According to transition-state theory on RPBE//r2SCAN+rVV10, the reaction SiHCl* → Si* + HCl(g) (elimination from an adsorbed fragment; the group's Cl leaves with one of its own H atoms) bridging the two atoms of one dimer (Ge and Ge) on Ge-terminated Si(001)-(2×1), clean apart from the reaction site, with Ge as the top atomic layer (slab model with a 2.36 nm² lateral cell) (remark: not checked against measurements; the products lie above the transition state) has a base-10 logarithm of the barrier-crossing rate constant in s⁻¹ at 400 °C of -2.1, a base-10 logarithm of the barrier-crossing rate constant in s⁻¹ at 600 °C of 1.5, a base-10 logarithm of the barrier-crossing rate constant in s⁻¹ at 800 °C of 3.7 and a base-10 logarithm of the barrier-crossing rate constant in s⁻¹ at 1000 °C of 5.3.

At the transition-state theory on ωB97M-V//r2SCAN+rVV10 level, the reaction H* + H* → H2(g) (recombinative desorption) at the two atoms of one dimer (In-H and P-H) on otherwise bare InP(001)(2×4) mixed-dimer surface (slab model with a 2.77 nm² lateral cell) (remark: r2SCAN+rVV10 missed its lab check on barriers) shows a base-10 logarithm of the barrier-crossing rate constant in s⁻¹ at 400 °C of 1.2, a base-10 logarithm of the barrier-crossing rate constant in s⁻¹ at 550 °C of 3.4 and a base-10 logarithm of the barrier-crossing rate constant in s⁻¹ at 700 °C of 4.9.

According to transition-state theory on r2SCAN+rVV10, the reaction NH3(g) + H* → NH2* + H2(g) (exchange with a surface group; the molecule's H atom bonds to the surface group's H atom, and the rest of the molecule stays on the surface) at a surface Al atom on AlN(0001) surface with hydrogen adatoms (θ(H) = 3/4, in-plane cell area 1.00 nm²) (remark: not checked against measurements) has a base-10 logarithm of the rate constant (s⁻¹) at 1100 °C, with the adsorbed state as the initial state of 8.2, a base-10 logarithm of the rate constant (s⁻¹) at 1350 °C, with the adsorbed state as the initial state of 9.0 and a base-10 logarithm of the rate constant (s⁻¹) at 1600 °C, with the adsorbed state as the initial state of 9.6.

According to transition-state theory on ωB97M-V//r2SCAN+rVV10, the reaction O-H* + (O)2Hf(NMe2)2* → (O)3Hf(NMe2)* + HNMe2 (later ligand exchange; following O-H* + Hf(NMe2)4 → O-Hf(NMe2)3* + HNMe2 and then O-H* + O-Hf(NMe2)3* → (O)2Hf(NMe2)2* + HNMe2; the grafted Hf is bonded to three O of the surface) on hydroxylated monoclinic-phase HfO2 (001), bridging OH site density 7.6 per nm² (slab model with a 1.06 nm² lateral cell) (remark: r2SCAN+rVV10 missed its lab check on barriers; may be largely strain) has a base-10 logarithm of the barrier-crossing rate constant in s⁻¹ at 100 °C of 2.7, a base-10 logarithm of the barrier-crossing rate constant in s⁻¹ at 200 °C of 5.1, a base-10 logarithm of the barrier-crossing rate constant in s⁻¹ at 300 °C of 6.6 and a base-10 logarithm of the barrier-crossing rate constant in s⁻¹ at 400 °C of 7.7.